Q: What does HISS give for V_O near the interface of Al$_{2}$O$_{3}$ with cation-terminated In$_{0.5}$Ga$_{0.5}$As(001) (5.8 Å into the amorphous Al2O3 from interface 2, the lower cation-terminated (001) face of In0.5Ga0.5As against Al2O3, at a site bonded to 3 Al) (remark: one site in one model; a metastable level in HSE06; a nearby site is lower; a lower state of another sort isn't counted; not converged with the cell's size; a lower structure may be missing; the same calculation in HSE06 missed its lab check)?
A: The E$_{t}$ − E$_{v}$ (+2/+1), In$_{0.5}$Ga$_{0.5}$As is 0.79 eV.